{"compound": "tetragonal LiSbTe2", "space_group": "No. 99", "method": "GGA-PBEsol", "formation energy per atom [eV/atom]": -0.4}
{"compound": "A15 Mo3Pt", "space_group": "No. 223", "method": "r²SCAN", "formation energy per atom [eV/atom]": -0.1}
{"compound": "orthorhombic Cd2Zn2STe3", "space_group": "No. 38", "method": "GGA-PBEsol", "formation energy per atom [eV/atom]": -0.4}
{"compound": "rhombohedral Ru2Pt3", "space_group": "No. 166", "method": "BEEF-vdW", "formation energy per atom [eV/atom]": 0.0}
{"compound": "LaYCu2Si2", "space_group": "P-3m1", "method": "GGA-PBEsol", "formation energy per atom [eV/atom]": -0.7}
{"compound": "rhombohedral Ir2O3", "space_group": "No. 167", "method": "GGA-PBEsol", "formation energy per atom [eV/atom]": -0.4}
{"compound": "tetragonal LaPtIrGe2", "space_group": "No. 119", "method": "N12", "formation energy per atom [eV/atom]": -0.9}
{"compound": "LuAlSn", "space_group": "P-6m2", "method": "GGA-PBEsol", "formation energy per atom [eV/atom]": -0.4}